Calculated properties

| formula | symmetry | case | method | remark | result |
|---|---|---|---|---|---|
| MnNi5 | P4/mmm | - | DFT-PBEsol | not the ground state | transverse sound velocity v_t of the polycrystalline aggregate 3.513 km/s; θ_D from elastic constants 533.5 K |
| YBaCuFeO5 | P4mm | +2% uniaxial strain along [001], other dimensions held | DFT-PBEsol | not the ground state | lowest zone-center optical phonon frequency (negative if imaginary) 83.71 cm⁻¹ |
| Ru1 Zn2 Zr1 | P4/mmm | constrained to the ZrRuAu2 lattice | DFT (r2SCAN) | - | product of resistivity and electron mean free path along the c direction 13.14 10⁻¹⁶ Ω m² |
| Ag3 Zr2 | P4/nmm | (100)-plane biaxial strain: -2% | PET-MAD-S 1.6 (machine-learned potential) | - | average volume per atom 19.3 Å³/atom |
| As2 Ga1 In1 | P3m1 | - | PET-MAD-S 1.6 (machine-learned potential) | - | average volume per atom 25.6 Å³/atom |
| Hf1 Ni3 Pt3 Zn3 Zr2 | Imm2 | - | hybrid DFT (HSE06) | - | calculated E_g 0.00 eV |
| Al4 In1 Sb5 | I-4 | - | PET-OMAD-S (machine-learned potential) | - | average volume per atom 30.1 Å³/atom |
| Pd5 Pt3 | R-3m | constrained to the Pt3Ag5 lattice | HISS | doubtful | density of states within about 0.2 eV of the Fermi energy 1.286 states/eV per atom |